Computed values

WIn₂BiO₈ (No. 65) | r2SCAN | formation energy -1.78 eV per atom
MoCo₂ (No. 227) | r2SCAN | formation energy 0.06 eV per atom
InAl3As2Sb2 (R3m) | LDA | formation energy -0.27 eV per atom
YTi₂Fe₃ (No. 123) | r2SCAN | formation energy 0.08 eV per atom
Mg₂GeS₄ (No. 121) | vdW-DF-cx (remark: doubtful: it includes the strain energy of another functional's geometry) | formation energy -1.05 eV per atom
ZrTaAl4 (F-43m) | PET-MAD-S 1.6 (machine-learned potential) | formation energy -0.44 eV per atom
LiCo2P2 (I4/mmm) | r2SCAN | formation energy -0.63 eV per atom
Cu3Zn2Al (Cmmm) | HSE06 | formation energy -0.17 eV per atom
Cu₃In₂GaO₆ (No. 12) | PBEsol | formation energy -1.22 eV per atom
Hf₂Rh₆C (No. 225) | MACE-MPA-0 (machine-learned potential) | formation energy -0.74 eV per atom
KIF (I4/mmm) | HSE06 | formation energy -1.84 eV per atom
La₂AlSi (No. 38) | HSE06 | formation energy -0.70 eV per atom
Rb2PdCd2Cl8 (C2/m) | PBEsol | formation energy -1.28 eV per atom
Cu5Bi (C2/m) | WC (remark: doubtful: it includes the strain energy of another functional's geometry) | formation energy 0.19 eV per atom
NiAg₄ (No. 87) | mBEEF | formation energy 0.17 eV per atom
Ti3WO8 (Immm) | BLYP (remark: doubtful: it includes the strain energy of another functional's geometry) | formation energy -2.88 eV per atom
LaGaO₃ (No. 194) | r2SCAN | formation energy -2.82 eV per atom
Y₆LuScO₂ (No. 225) | HSE06 | formation energy -1.09 eV per atom
Rb₂TeBr₃Cl₃ (No. 8) | r2SCAN+rVV10 | formation energy -1.47 eV per atom
Nb4CN (Cmmm) | PET-OMAD-S (machine-learned potential) | formation energy -0.76 eV per atom
Mn₂AlPb (No. 107) | PBEsol | formation energy 0.15 eV per atom
MnSn₂ (No. 123) | PBEsol (remark: not the ground state) | formation energy 0.17 eV per atom [measured: MnSn2 (tetragonal, I4/mcm): formation enthalpy = -27.4 kJ/mol (298 K)]
Sc₂Zn₂AsSbO₂ (No. 99) | LDA (remark: doubtful: it includes the strain energy of another functional's geometry) | formation energy -1.75 eV per atom
Ta₂NiAl₃ (No. 194) | HSE06 | formation energy -0.55 eV per atom
Mn₂RhB₂ (No. 65) | optB88-vdW (remark: doubtful: it includes the strain energy of another functional's geometry) | formation energy -0.29 eV per atom
MgTiPtPd (F-43m) | r2SCAN+SOC | formation energy -0.80 eV per atom
Sr₂RuAgSi₂ (No. 115) | mBEEF (remark: doubtful: it includes the strain energy of another functional's geometry) | formation energy -0.28 eV per atom
SrLaZnIn (No. 216) | MS-PBEl | formation energy -0.35 eV per atom
HfZr₂In₉ (No. 69) | SG4 | formation energy -0.26 eV per atom
Ni₂Si₃ (No. 194) | LDA | formation energy -0.50 eV per atom
BaCuYSe₃ (No. 11) | r2SCAN | formation energy -1.83 eV per atom
La4Se3SAt4 (Cm) | r2SCAN+D3(BJ) | formation energy -2.15 eV per atom